DFT results

We ran PBEsol on trigonal Al2AsP [P3m1] ((1,1) superlattice) and found that its volumetric mass density is 3.058 g cm⁻³, its average nearest-neighbour interatomic distance is 2.397 Å, its lattice constant a is 3.937 Å, its cell parameter along the c axis is 6.468 Å, its mean separation ⟨d⟩ between phosphorus and its 4 closest neighbors is 2.391 Å and its mean separation ⟨d⟩ between arsenic and its 4 closest neighbors is 2.441 Å.
We ran PBEsol on HfTiPd2Cd2Zn2 [Pmm2] (2 + 2 superlattice) and found that its volumetric mass density is 9.928 g cm⁻³, its average nearest-neighbour interatomic distance is 2.735 Å, its lattice constant a is 3.124 Å, its lattice constant b is 4.630 Å, its cell parameter along the c axis is 18.38 Å and its mean separation ⟨d⟩ between titanium and its 12 closest neighbors is 2.869 Å.
When orthorhombic MoWGe2Si2 [Cmmm] ((1,1) superlattice) is calculated with r2SCAN, the volumetric mass density is 9.364 g cm⁻³, the average nearest-neighbour interatomic distance is 2.621 Å, the lattice constant a is 4.620 Å, the lattice constant b is 7.992 Å, the cell parameter along the c axis is 4.623 Å and the mean separation ⟨d⟩ between tungsten and its 10 closest neighbors is 2.665 Å.
We ran PBEsol on Sc2AlGaN4 [P3m1] (1 + 1 superlattice) and found that its volumetric mass density is 4.021 g cm⁻³, its average nearest-neighbour interatomic distance is 1.962 Å, its lattice constant a is 3.342 Å, its cell parameter along the c axis is 10.36 Å, its mean separation ⟨d⟩ between aluminum and its 4 closest neighbors is 1.961 Å and its mean separation ⟨d⟩ between gallium and its 4 closest neighbors is 1.990 Å.